Simulation summary

PBEsol predicts that BaCaGeBi (Pmmm) has an E_f of -0.57 eV atom⁻¹.
r²SCAN gives CdMg3ZnS2Te3 (Cm) a static k value of 8.7.
PBEsol predicts that LaBa₂S₃ (P3̄m1) has an elastic stiffness constant C33 of 91.50 GPa, an elastic stiffness constant C44 of 46.24 GPa, a Voigt-Reuss-Hill Poisson ratio ν_VRH of 0.269, a longitudinal sound speed in the polycrystalline material of 4.553 km s⁻¹, a speed of sound (shear waves, polycrystal) of 2.560 km s⁻¹ and a Debye temperature from elastic wave velocities of 276.9 K.
r2SCAN+D3(BJ) predicts that Sn3Se4Te2 (P-3m1) (+0.8% uniaxial strain along [11-20]) has a near-Fermi-level density of states (DOS, window half-width ≈ 0.2 eV) of 0.145 states/eV per atom, a total energy per atom referenced to zero strain of 0.344 meV atom⁻¹ and a uniaxial stress σ (positive in tension) of 0.522 GPa.
HSE06 gives PbGe2 (I41/amd) a calculated energy gap of 0.00 eV.
r²SCAN predicts that ZnHgCdMg₂S₅ (Cm) has an E_f of -1.07 eV atom⁻¹.
PBEsol+D3(BJ) gives Na2AlH5 (P4/mmm) an average volume per atom of 11.3 Å^3/atom.
PBEsol gives SnSi9 (Imm2) an average volume per atom of 21.2 Å^3/atom.
PBEsol gives YCa₂Ba (P4/mmm) a bulk modulus B_0 of 19 GPa.
r2SCAN+SOC gives ordered Sn₀.₅Ge₀.₂₅Si₀.₂₅ (P6̄m2) an average volume per atom of 27.9 Å^3/atom.
HSE06 gives BaMgSbF (P4/nmm) a calculated direct band gap of 1.757 eV.
r²SCAN gives RhTi (Cmmm) a near-Fermi-level density of states (DOS, window half-width ≈ 0.4 eV) of 0.886 states/eV per atom, an orientationally averaged unscreened plasma frequency of 4.802 eV and an orientationally averaged ρλ figure of merit of 8.572 10⁻¹⁶ Ω m².